DFT results

Calculations on gamma-SeO2 ((001)-plane biaxial strain: -2%) with r²SCAN yield a computed band gap of 4.12 eV.
Calculations on CaAsP2 [P-1] with GW (G0W0@r²SCAN) yield a computed band gap of 1.18 eV.
With OFR2, we obtain for TiRuAs [P-62m] (on the lattice of TiFeAs) a computed band gap of 0.00 eV.
Calculations on Ti2W3Ni [C2] (under 2 GPa) with AM05 yield a computed band gap of 0.00 eV.
Calculations on VCuTe2 [P21/m] with r²SCAN yield a computed band gap of 0.00 eV.
With DFT-LDA, we obtain for ZnGa2SnN4 [Pm] a computed band gap of 0.30 eV.
Calculations on Ba2Zn7Al [P-4m2] with BLYP yield a computed band gap of 0.00 eV.
Calculations on BaSr2RuSb2O6 [P3m1] with HSE yield a computed band gap of 0.00 eV.
With PBEsol+SOC, we obtain for MnIr2Al4 [R-3m] a computed band gap of 0.00 eV.
Calculations on Sb2O3 [P21/m] with LDA (VWN) yield a computed band gap of 2.88 eV. When Sb2O3 (phase not stated) is measured, the band gap is 4.2 eV.
Calculations on C6H8N2O3 [C2/c] (under 1.5 GPa) with rev-vdW-DF2 yield a computed band gap of 3.10 eV.
Calculations on V2CSb [P63/mmc] (+3% biaxial strain in the (0001) plane) with HSE yield a computed band gap of 0.00 eV.
Calculations on CsCdAs3O6 [R3] with DFT-LDA yield a computed band gap of 2.41 eV.
With PBEsol+D3(BJ), we obtain for C24H12B2N4S4 [P-1] (under 2 GPa) a computed band gap of 0.49 eV.
Calculations on TlGaF6 [R-3] with GGA-PBEsol yield a computed band gap of 2.83 eV.
Calculations on W2Ru5Ni [Amm2] (+2% (001) biaxial strain, out-of-plane dimension fixed) with HSEsol yield a computed band gap of 0.00 eV.
With PBEsol0, we obtain for Cu2MgCl4 [Aem2] a computed band gap of 3.52 eV.
With BEEF-vdW, we obtain for CoPtAl2 [P2_1] a computed band gap of 0.00 eV.
With r²SCAN0, we obtain for FeC4O4 [Ibam] a computed band gap of 4.20 eV.
With HSE, we obtain for Cs2PoI6 [Fm-3m] ((110)-plane biaxial strain: +1.5%) a computed band gap of 2.32 eV.
Calculations on C10H10Fe [P21/c] (at 1 GPa) with GW (G0W0@HSE06) yield a computed band gap of 5.41 eV.
Calculations on C3H9ClSi [P21/m] (+5.4% shear strain between [001] and [010]) with M08-SO yield a computed band gap of 9.10 eV.
With HSE, we obtain for In3PAsSb [Pm] (uniaxially strained by -3.6% along [100]) a computed band gap of 0.27 eV.
Calculations on orthorhombic tridymite (SiO2) [C222_1] (+2.4% (010) biaxial strain, out-of-plane dimension fixed) with DSH yield a computed band gap of 10.59 eV. Experiment gives unstrained SiO2 (amorphous) a band gap of 9.1 eV.